Computed values

clean GaAs(110), C atom (bonded to 2 H, C and Al, and to Ga of the surface) of intact adsorbed AlEt3, coverage 0.74 per nm² by HSE06 ΔSCF on r2SCAN+rVV10 geometries (remark: its lab check passed, but had no case like this; partly dissociated, with a bond stretched by over 18%) => C 1s core ionization energy (relative to the vacuum level of the surface with no adsorbate, calibrated using one experimental peak) 289.08 eV
Pbcn Hf$_{0.5}$Zr$_{0.5}$O$_{2}$ (110) slab in vacuum (4 cation layers), indexed on a 5.0 × 5.7 × 5.2 Å cell, Hf and Zr in alternate planes, with 2 H2O taken up on each face per 39 Å² cell by r2SCAN+rVV10 (remark: the same calculation in HSE06 missed its lab check; sensitive to the arrangement of H; the k-mesh can miss a band edge) => IP (bulk VBM, average of both sides) 7.40 eV
hexagonal GaN, H in an interstitial position adjacent to F in an interstitial position, net spin 1 μB at charge +1 and 0 μB at charge 0, in a metastable form at charge 0 by DFT-r2SCAN (remark: the same atoms are lower as another defect; one charge would lose its carrier to a band; such barriers missed their lab check, and real ones can be far lower) => classical barrier for electron capture at charge state +1 (configuration-coordinate diagram) 0.17 eV
pristine Al(111), surface Al atom (bonded to 8 Al, and to Ru of the adsorbate; 0.1 Å below the adsorbate-free surface's top heavy atom; one of 2 alike) beside the adsorbed product of the step RuCp2 → Ru(C5H5)* + C5H5*, coverage 0.91 per nm² by RPBE ΔSCF on r2SCAN+rVV10 geometries (remark: its lab check passed, but had no case like this; the product may have lower forms) => Al 2p3/2 core-level binding energy (CLBE, Fermi-level reference, aligned to one measured peak) 72.23 eV, binding energy offset of the aluminum 2p3/2 photoemission peak from the substrate's own peak -0.41 eV
amorphous indium-zinc oxide (1:3 In:Zn), O atom (bonded to 1 In and 3 Zn; 3.48 Å from the defect) at an O vacancy with one H 3.0 Å away (charge -1; as H on metal; the missing O was bonded to 1 In and 3 Zn; the metals nearest to the vacant site are Zn at 1.4 Å, Zn at 1.5 Å, In at 2.1 Å, Zn at 2.5 Å and Zn at 3.2 Å) by HSE06 on r2SCAN geometries (remark: such values missed their lab check; a learned potential made the glass; it may ionize in a larger cell; metals trap two of the electrons, and in HSE06 such forms are almost never as stable as charge +1) => ¹⁷O NMR quadrupolar coupling parameter C_Q -2.54 MHz
2-atom Bi nanocluster on the hydroxylated α-Al$_{2}$O$_{3}$(0001) surface carrying 15.3 bridging OH per nm², lowest form found, unreacted with the surface by DFT-PBEsol (remark: the same calculation in r2SCAN+rVV10 missed its lab check; the flat form isn't level) => per-atom dissociation energy of the supported cluster into isolated adatoms 1.29 eV, E_(N−1) + E$_{1}$ − E$_{N}$ (adsorbed clusters and isolated adatom) 2.58 eV, E$_{b}$/n relative to isolated gas-phase atoms (positive = bound) 1.74 eV
the reaction Ru(cymene)(chd)* + O* → Ru(cyclo[CH2CHCHCHCHCH])(cymene)* + OH* on Ru(0001) precovered with 5.0 O per nm², 1.59 nm² cell, chd: 1,3-cyclohexadiene, cymene: p-cymene by harmonic transition-state theory on rev-vdW-DF2 (remark: this method missed its lab check on clean surfaces' barriers; may be too fast, as any rise to the separated fragments isn't counted) => log10 of the forward rate constant in site⁻¹ s⁻¹ at 200 °C and unit coverages 1.3, log10 of the forward rate constant in site⁻¹ s⁻¹ at 300 °C and unit coverages 3.4, log10 of the forward rate constant in site⁻¹ s⁻¹ at 400 °C and unit coverages 4.9
amorphous gallium-zinc oxide (1:5 Ga:Zn), Zn atom (bonded to 4 O; 2.58 Å from the defect) at an O vacancy holding two H (charge +2; as one H on metal and a hydroxyl; the missing O was bonded to 1 Ga and 3 Zn; nearest metals Ga at 1.8 Å, Zn at 1.9 Å, Zn at 2.5 Å, Ga at 3.2 Å and Zn at 3.2 Å) by HSE06 on r2SCAN geometries (remark: such values missed their lab check; a learned potential made the glass) => ⁶⁷Zn quadrupolar coupling constant C_Q 17.6 MHz